Calculated properties

Task: estimate the r2SCAN result for an O vacancy holding one H (charge 0; as H on metal; the missing O was bonded to 1 In, 1 Ga and 1 Zn; nearest metals In at 1.9 Å, Ga at 1.9 Å, Zn at 2.3 Å, Ga at 3.5 Å and Ga at 3.7 Å) in amorphous InGaZnO_x (In/Ga/Zn molar ratio 1/4/1) (remark: not checked against measurements; a learned potential made the glass; it may ionize in a larger cell; this form is never the stable one in HSE06).
Answer: RMS field spread σB of the whole In, Ga and H EPR hyperfine pattern about its center of gravity 582.9 mT, rms EPR linewidth ΔB_rms (whole pattern, In, Ga and H hyperfine structure, top-contributing nucleus left out) 105.5 mT and spin participation ratio (as a fraction of a cell of about 170 atoms) 0.058

Task: estimate the HSE06 on r²SCAN geometries result for an O vacancy (charge +1; the missing O was bonded to 3 Ga; nearest metals Ga at 2.1 Å, Ga at 2.5 Å, Ga at 2.6 Å, Zn at 2.7 Å and Ga at 3.5 Å) in amorphous InGaZnO_x (In/Ga/Zn molar ratio 1/3/2) (remark: not checked against measurements; a learned potential made the glass; this form is never the stable one in HSE06).
Answer: RMS field spread σB of the whole In, Ga and H EPR hyperfine pattern about its center of gravity 82.2 mT, rms EPR linewidth ΔB_rms (whole pattern, In, Ga and H hyperfine structure, top-contributing nucleus left out) 21.2 mT and spin participation ratio (as a fraction of a cell of about 170 atoms) 0.039

Q: What does r2SCAN give for an O vacancy holding one H (charge 0; with one electron trapped on metals) in amorphous ternary oxide containing gallium and zinc in a mole ratio of 1 to 2 (remark: not checked against measurements; a learned potential made the glass; such forms are almost never the stable ones; some sites may ionize in a larger cell; some sites aren't minima in HSE06)?
A: The σ of the entire EPR pattern (In, Ga and H hfs), avg. of 24 sites is 60.8 mT, the lowest root-mean-square width of the overall ESR hyperfine envelope from In, Ga and H nuclei among 24 sites is 1.7 mT, the total In, Ga and H hyperfine broadening of the ESR signal (1σ), highest of 24 sites is 128.3 mT and the site-to-site variability (1σ) of the overall EPR envelope width, taken as a standard deviation, from In, Ga and H hyperfine structure (24 sites) is 45.2 mT.

Q: What does LAK on r²SCAN geometries give for an O vacancy holding one H (charge 0; with one electron trapped on metals) in amorphous InGaZnO_x (In/Ga/Zn molar ratio 1/1/4) (remark: not checked against measurements; a learned potential made the glass; such forms are almost never the stable ones; most sites may ionize in a larger cell; some sites have a separate and much higher structure than the next lower charge's)?
A: The σ of the entire EPR pattern (In, Ga and H hfs), avg. of 11 sites is 239.9 mT, the lowest root-mean-square width of the overall ESR hyperfine envelope from In, Ga and H nuclei among 11 sites is 5.4 mT, the total In, Ga and H hyperfine broadening of the ESR signal (1σ), highest of 11 sites is 780.2 mT and the site-to-site variability (1σ) of the overall EPR envelope width, taken as a standard deviation, from In, Ga and H hyperfine structure (11 sites) is 284.1 mT.

Task: estimate the HSE06 on r²SCAN geometries result for an O vacancy holding one H (charge 0; as H on metal; the missing O was bonded to 2 In and 1 Zn; nearest metals In at 2.0 Å, Zn at 2.1 Å, In at 2.6 Å, Ga at 3.2 Å and Ga at 3.3 Å) in amorphous phase of InGaZnO4 (270 K/ps quench) (remark: not checked against measurements; a learned potential made the glass; it may ionize in a larger cell; this form is never the stable one in HSE06).
Answer: RMS field spread σB of the whole In, Ga and H EPR hyperfine pattern about its center of gravity 704.5 mT, rms EPR linewidth ΔB_rms (whole pattern, In, Ga and H hyperfine structure, top-contributing nucleus left out) 46.5 mT and spin participation ratio (as a fraction of a cell of about 170 atoms) 0.025

Q: What does HSE06 on r²SCAN geometries give for an O vacancy holding one H (charge 0; as H on metal; the missing O was bonded to 2 In and 2 Zn; nearest metals In at 2.0 Å, Zn at 2.1 Å, In at 2.2 Å, Zn at 2.2 Å and Zn at 3.5 Å) in amorphous InGaZnO_x (In/Ga/Zn molar ratio 1/1/2) (remark: not checked against measurements; a learned potential made the glass; this form is never the stable one in HSE06)?
A: The RMS field spread σB of the whole In, Ga and H EPR hyperfine pattern about its center of gravity is 619.9 mT, the rms EPR linewidth ΔB_rms (whole pattern, In, Ga and H hyperfine structure, top-contributing nucleus left out) is 25.7 mT and the spin participation ratio (as a fraction of a cell of about 160 atoms) is 0.027.

Task: estimate the r2SCAN result for an O vacancy (charge +1) in amorphous ternary oxide containing indium and gallium in a mole ratio of 2 to 1 (remark: not checked against measurements; a learned potential made the glass; such forms are almost never the stable ones; most sites may ionize in a larger cell; some sites aren't minima in HSE06; some sites ionize in HSE06).
Answer: σ of the entire EPR pattern (In, Ga and H hfs), avg. of 17 sites 200.2 mT, lowest root-mean-square width of the overall ESR hyperfine envelope from In, Ga and H nuclei among 17 sites 66.2 mT, total In, Ga and H hyperfine broadening of the ESR signal (1σ), highest of 17 sites 429.1 mT and site-to-site variability (1σ) of the overall EPR envelope width, taken as a standard deviation, from In, Ga and H hyperfine structure (17 sites) 105.7 mT